Computed values

bare TiN(100), tricarbonyl(cycloheptatriene)molybdenum adsorbed on a full inhibitor layer of bis(dimethylamino)dimethylsilane (bound by SiMe2(NMe2)2 → SiC4H12N* + C2H6N*; 1.1 per nm²), 1.78 nm² cell by r²SCAN+rVV10 → minimum O(molecule)–Ti(surface) distance 2.22 Å, z-position of the precursor Mo relative to the top heavy atom of the undisturbed layer 1.8 Å, Bader net charge of the adsorbate -0.89 e